Computed values

YOBr (P4/nmm)
functional: r2SCAN+rVV10
avg. intralayer hole eff. mass: 2.28 m_0

Au2Al (Pnma)
functional: r2SCAN
formation energy per atom: -0.32 eV per atom
lab value: Au2Al (γ): formation enthalpy = -0.3617 eV/atom

orthorhombic potassium tantalum molybdenum oxide KTaMoO6 (Cmm2, no. 35)
functional: r2SCAN
volume: 13.4 Å³/atom

orthorhombic BaB2Se4 (Cccm, no. 66)
functional: r2SCAN
volume: 24.9 Å³/atom

HfSnTe4 (Pmn21)
functional: r2SCAN+rVV10
total magnetic moment per atom: 0.00 μB/atom

rhombohedral LiGeS (R-3m, no. 166)
functional: HSE06
volume: 20.2 Å³/atom

monoclinic PbTeO3 (P2_1/m, no. 11)
functional: r2SCAN+rVV10
pressure coefficient of the mean refractive index: 33.97 10⁻³ per GPa
highest photoelastic stress coefficient: 57.6 per TPa
maximum acousto-optic figure of merit M2 for longitudinal waves: 175.9 10⁻¹⁵ s³/kg
max. Brillouin FOM (n⁷p²/ρv): 1283.7 10⁻⁹ m² s/kg

cubic yttrium aluminum carbide Y3AlC (Pm-3m, no. 221)
functional: r2SCAN+rVV10
total magnetic moment per atom: 0.00 μB/atom

trigonal sodium chromium tin selenide NaCrSn2Se6 (P-31m, no. 162)
functional: r2SCAN+rVV10
formation energy per atom: -0.71 eV per atom

tetragonal titanium oxide Ti4O5 (I4/m, no. 87)
functional: r2SCAN+rVV10
total magnetic moment per atom: 0.00 μB/atom

hexagonal intermetallic LiMgPt (P-6m2, no. 187)
functional: r2SCAN
total magnetic moment per atom: 0.00 μB/atom

cubic indium tungsten oxide InWO3 (Pm-3m, no. 221), wavelength: 633, thickness: 10
functional: PBEsol
minimum ħω_p over polarizations: 5.16 eV
ωp,mid/ωp,max (principal values): 1
reflectance at 633 nm: 34 %
−Re(ε)/Im(ε) at a wavelength of 633 nm: 0.00
CIELAB lightness: 59
CIELAB red–green component: 7

SrMgSi (P4/nmm)
functional: a sum over the Fermi surface (r2SCAN on LDA's structure, without spin-orbit coupling)
direction-averaged plasma frequency: 0.79 eV
smallest principal plasma frequency: 0.39 eV
max. eigenvalue of the ωp tensor: 0.93 eV
rms Fermi velocity: 3.69 10⁵ m/s
ρλ product: 314.7 10⁻¹⁶ Ω m²
product of bulk resistivity and mean free path along the most favourable axis: 233.7 10⁻¹⁶ Ω m²

BiThO2(IO4) (Pc)
functional: r2SCAN, of the electrons alone, at long wavelengths
birefringence Δn: 0.119
optical index n: 2.284

Li3BN2 (C2/m)
functional: LDA
total magnetic moment per atom: 0.00 μB/atom

LiCuBe (Imma)
functional: r2SCAN
formation energy per atom: 0.00 eV per atom

orthorhombic rubidium sodium tantalum oxide RbNaTa2O6 (Amm2, no. 38)
functional: r2SCAN
remark: without LO-TO splitting
highest phonon wavenumber at q = 0 (without LO–TO splitting): 866 cm⁻¹

monoclinic Br2ClF (P2_1/m, no. 11)
functional: r2SCAN+rVV10 with independent particles and HSE06's gap, at 589 nm
birefringence at 589 nm (if below the direct band gap): 0.994
index of refraction at λ = 589 nm (if hν is below the direct bandgap): 2.19

KNaCd2P2 (Pmma)
functional: rev-vdW-DF2
mass density: 3.81 g cm⁻³
energy above the lowest-energy combination of other phases: 49 meV/atom

cubic rubidium lithium yttrium fluoride Rb2LiYF6 (Fm-3m, no. 225)
functional: r2SCAN
εs: 8.5

Tl4CaBr6 (C2/m)
functional: r2SCAN+rVV10
mass density: 5.52 g cm⁻³
energy above the lowest-energy combination of other phases: 44 meV/atom
cohesive energy per atom: 3.15 eV per atom

rhombohedral lithium lanthanum tantalum oxide LiLa2TaO6 (R-3, no. 148)
functional: HSE06
theoretical minimum direct band gap: 5.86 eV
mass density: 7.36 g cm⁻³
energy above the lowest-energy combination of other phases: 35 meV/atom

trigonal sodium thorium chloride Na2ThCl6 (P-31m, no. 162)
functional: time-dependent LDA
main peak position of the TDDFT energy-loss function: 21.8 eV

orthorhombic potassium vanadium oxide K3VO4 (Pmn2_1, no. 31)
functional: r2SCAN
theoretical E_gap: 4.36 eV

tetragonal BaSeS2 (P-42_1m, no. 113)
functional: r2SCAN+rVV10
theoretical minimum direct band gap: 1.57 eV

hexagonal intermetallic Zr5IrBi3 (P6_3/mcm, no. 193)
functional: a learned potential, at 300 K with vibrations, on a structure that the potential relaxed and DFT didn't
vibrationally corrected equilibrium volume at 300 K (machine learning interatomic potential): 22.01 Å³/atom

monoclinic strontium indium arsenide Sr3InAs3 (Cm, no. 8)
functional: r2SCAN
mass density: 4.77 g cm⁻³
cohesive energy per atom: 3.48 eV per atom
DOS(EF): 0.017 per eV per atom

monoclinic RbGeBrF3 (Cm, no. 8)
functional: HSE06
theoretical E_gap: 4.11 eV

monoclinic NaSeO2F (Cc, no. 9)
functional: r2SCAN
total magnetic moment per atom: 0.00 μB/atom

cubic intermetallic KCa7 (Fm-3m, no. 225)
functional: r2SCAN, for the best-conducting or the mean polarisation
lowest plasmon energy (best-conducting or mean polarization): 3.93 eV

tetragonal tantalum nitride Ta2N3 (P-4m2, no. 115)
functional: derived from r2SCAN and from harmonic phonons (PBEsol)
ρc_v (PBEsol, harmonic, 298 K): 2.85 MJ/(m³·K)

monoclinic AsIO4 (C2/c, no. 15)
functional: r2SCAN+D4
total magnetic moment per atom: 0.00 μB/atom